Calculated properties

titanium trialuminide (TiAl$_3$) [I4/mmm], interstitial nitrogen atom (N$_\text{i}$), most stable site, N next to 4 Al and 2 Ti, N taken from N2 gas | r²SCAN+rVV10 on rescaled r²SCAN geometries (remark: not checked against measurements) | solution energy (without zero-point energy) -1.02 eV | solution energy (with zero-point energy from r2SCAN) -1.01 eV
excess Y atom in non-crystalline Ta$_4$N$_5$, relaxed from the largest voids, mean over sites | RPBE on r²SCAN geometries (remark: not checked against measurements; a learned potential made the glass; the glass settled further at some sites) | solution energy (against bulk Y) -1.54 eV
Si$_{40}$C$_{44}$H$_{60}$ model of a-SiC:H at 42 at% H, one Ar atom, at one cell's lowest site, centred 2.14 Å from the nearest atom of the undisturbed glass, closest contact Ar to H 2.22 Å | r²SCAN on r²SCAN+rVV10 geometries (remark: not checked against measurements; the glass is a bond-switching model) | solution energy (from the free gas, negative if bound) 0.60 eV
excess La atom in non-crystalline ZrO$_2$, charge +3, Fermi level at mid-gap, mean over cells' lowest sites | DD-PBE0 on r²SCAN geometries (remark: not checked against measurements; a learned potential made the glass; this method may prefer other sites) | solution energy (against a free La atom) -10.34 eV
Ta$_4$N$_3$ [I4/mmm], ruthenium-for-nitrogen substitution (Ru$_\text{N}$), an ordered alloy, the lowest of the inequivalent sites, rich limits set by the pure elements or spontaneous vacancies, ignoring other compounds | PBEsol on r²SCAN geometries (remark: not checked against measurements) | solution energy (Ta-rich, Ru from bulk Ru) 5.86 eV | solution energy (N-rich, Ru from bulk Ru) 7.21 eV
tungsten (W) [Im$\bar{3}$m], vacancy-trapped bromine, Br next to 14 W, including the vacancy's formation, Br taken from Br2 gas | RPBE on rescaled r²SCAN geometries (remark: not checked against measurements) | solution energy (without zero-point energy) 4.85 eV | solution energy (with zero-point energy from r2SCAN) 4.86 eV
dititanium nitride (Ti$_2$N) [P4$_2$/mnm], bound F–vacancy pair, with the vacancy on the N site,, F next to 6 Ti, including the vacancy's formation, F taken from F2 gas, removed N referred to the pure element | RPBE on rescaled r²SCAN geometries (remark: not checked against measurements) | solution energy (without zero-point energy) 0.97 eV | solution energy (with zero-point energy from r2SCAN) 1.01 eV
amorphous SiO$_2$ (low density), one H2 molecule, at one cell's lowest site, centred 3.11 Å from the nearest atom of the undisturbed glass, closest contact H to O 2.77 Å | r²SCAN on r²SCAN+rVV10 geometries (remark: not checked against measurements; the glass is a bond-switching model) | solution energy (from the free gas, negative if bound) -0.04 eV
molybdenum mononitride (MoN) [Pnma], tungsten-for-molybdenum substitution (W$_\text{Mo}$), rich limits set by the pure elements or spontaneous vacancies, ignoring other compounds | RPBE on r²SCAN geometries (remark: not checked against measurements; the perfect host can distort, which makes this less sure) | solution energy (Mo-rich, W from bulk W) 0.37 eV | solution energy (N-rich, W from bulk W) -0.07 eV
an extra K atom in porous organosilicate glass (SiCOH) with two methyl groups to three Si, charge +1, Fermi level at mid-gap, mean over cells' lowest sites | HSE06 on r²SCAN geometries (remark: not checked against measurements; the glass is a bond-switching model) | solution energy (against a free K atom) -2.72 eV
AlTi$_2$C [P6$_3$/mmc], molybdenum-for-aluminum substitution (Mo$_\text{Al}$) | PBEsol on r²SCAN geometries (remark: not checked against measurements) | solution energy (against bulk Mo and bulk Al) 2.12 eV
nickel monoaluminide (NiAl) [Pm$\bar{3}$m], interstitial fluorine atom (F$_\text{i}$), most stable site, F next to 2 Al and 2 Ni, F taken from HF with release of H2 | r²SCAN (remark: not checked against measurements) | solution energy (without zero-point energy) 2.94 eV | solution energy (with zero-point energy) 2.89 eV
trinickel silicide (Ni$_3$Si) [Pm$\bar{3}$m], interstitial carbon atom (C$_\text{i}$), most stable site, C next to 6 Ni, C taken from diamond | RPBE on rescaled r²SCAN geometries (remark: not checked against measurements) | solution energy (without zero-point energy) 1.37 eV
an extra Pb atom in porous organosilicate glass (SiCOH) with two methyl groups to three Si, charge +1, Fermi level at mid-gap, mean over cells' lowest sites | r²SCAN+rVV10 on r²SCAN geometries (remark: not checked against measurements; the glass is a bond-switching model) | solution energy (against bulk Pb) 1.94 eV | solution energy (against a free Pb atom) -1.16 eV
cobalt disilicide (CoSi$_2$) [Fm$\bar{3}$m], sodium-for-silicon substitution (Na$_\text{Si}$), rich limits set by the pure elements or spontaneous vacancies, ignoring other compounds | PBEsol on r²SCAN geometries (remark: not checked against measurements) | solution energy (Co-rich, Na from bulk Na) 2.81 eV | solution energy (Si-rich, Na from bulk Na) 3.68 eV
rhodium aluminide (RhAl) [Pm$\bar{3}$m], bound Cl–vacancy pair, with the vacancy on the Al site,, Cl next to 8 Rh and 6 Al, including the vacancy's formation, Cl taken from Cl2 gas, removed Al referred to the pure element | RPBE on rescaled r²SCAN geometries (remark: not checked against measurements) | solution energy (without zero-point energy) 4.57 eV | solution energy (with zero-point energy from r2SCAN) 4.59 eV